{"compound": "monoclinic C10H4Bi2S2", "space_group": "P2_1/c", "system": "+2% biaxial strain in the (001) plane", "method": "r²SCAN+D3(BJ)", "density of states within about 0.4 eV of the Fermi level [states/eV per atom]": 0.092, "energy relative to the unstrained cell [meV/atom]": 2.059, "mean in-plane stress, positive in tension [GPa]": 1.209}
{"compound": "monoclinic Ga2InNAsP", "space_group": "Pm", "method": "GGA-PBEsol", "reflectance at 589 nm [%]": 32.67, "refractive index at 589 nm": 3.597, "extinction coefficient at 589 nm": 0.488, "refractive index at 193 nm": 1.583, "extinction coefficient at 193 nm": 2.468}
{"compound": "orthorhombic CaCsI3", "space_group": "Cmcm", "system": "on the lattice of CsPbI3", "method": "PBEsol0", "calculated band gap [eV]": 5.17}
{"compound": "monoclinic Lu2SSe2", "space_group": "C2/m", "system": "C2/m order", "method": "GGA-PBEsol", "remark": "doubtful: it relaxed to a cell whose proportions differ from the given one's by over 8%", "electron effective mass [electron masses]": 0.34}